Computed values

* gas-phase dissociative electron attachment e⁻ + ZnEt(SMe) → ZnEt + SMe⁻: r2SCAN-D4//ωB97X-D3(BJ) (remark: not checked against measurements) thermochemical threshold energy at 0 K 1.53 eV
* gaseous PtF6, name: platinum hexafluoride: PBE0-D3(BJ)//ωB97X-D3(BJ) (remark: not checked against measurements) adiabatic ionization energy 13.49 eV, vertical electron affinity 6.47 eV, adiabatic electron affinity 6.63 eV, anion vertical detachment energy 6.88 eV
* hexagonal AsRuZr, r2SCAN lattice parameters and atomic positions: r²SCAN mean Fermi velocity 2.66 ×10⁵ m/s
* reaction Mo(N(CH3)2)4(g) + 2 SiH3CH3(g) → MoSi2(s) + 2 HN(CH3)2(g) + 2 CH3NCH2(g) + 2 H2(g) + 2 CH4(g): r2SCAN+rVV10//rev-vdW-DF2 (remark: this method missed its lab check, putting depositions too far uphill) electronic reaction energy -1.39 eV, reaction free energy with each gas at 1 bar (200 °C) -4.59 eV, reaction free energy with each gas at 1 bar (300 °C) -5.22 eV, reaction free energy with each gas at 1 bar (400 °C) -5.86 eV